DFT results

According to r2SCAN+rVV10, the reaction Ga* + 3 F* + Zn(C2H5)2(g) → Ga vacancy + GaF2(C2H5)(g) + ZnF(C2H5)(g) at a top Ga atom (originally bonded to 6 F) on sixfold-coordinated site on GaF3(01-12) (2.01 nm^2 surface supercell) (remark: this method missed its lab check on which materials etch) has a ΔE_rxn per atom removed (overall reaction) of 3.94 eV. According to r2SCAN+rVV10, the reaction Al* + 3 F* + 3 C2H6(g) → Al vacancy + Al(C2H5)3(g) + 3 HF(g) at a top Al atom (originally bonded to 6 F) on α-AlF3(01-12) at its sixfold site (1.92 nm² cell) (remark: this method missed its lab check on which materials etch) has a ΔE_rxn per atom removed (overall reaction) of 12.03 eV. At the ωB97M-V//r2SCAN+rVV10 level, the reaction Hf* + 4 F* + 2 Zn(C2H5)2(g) → Hf vacancy + HfF2(C2H5)2(g) + 2 ZnF(C2H5)(g) at a top Hf atom (originally bonded to 6 F; already out on the surface, 6.3 Å from its lattice site) on F-terminated m-HfO2(-111) (18.3 F nm⁻²) (rebuilt surface, 1.31 nm² simulation cell) (remark: r2SCAN+rVV10 missed its lab check on which materials etch; the surface has many rebuilt forms, and lower ones may exist; the surface is metastable, as it has a lower form) shows a ΔE_rxn per atom removed (overall reaction) of 4.81 eV. At the RPBE//r2SCAN+rVV10 level, the reaction In* + 3 F* + CH3SH(g) → In vacancy + InF2(SCH3)(g) + HF(g) at a top In atom (originally bonded to 6 F) on InF3(01-12) facet (1.17 nm^2 surface supercell) (remark: r2SCAN+rVV10 missed its lab check on which materials etch) shows a ΔE_rxn per atom removed (overall reaction) of 2.88 eV. According to HSE06-D3(BJ)//r2SCAN+rVV10, the etch reaction CuCl2(s) + NH3(g) → CuCl(NH2)(g) + HCl(g) of CuCl2 (bulk) [C2/m] (remark: only r2SCAN+rVV10 has a lab check's verdict) has a ΔE_rxn per atom removed (overall reaction) of 2.65 eV.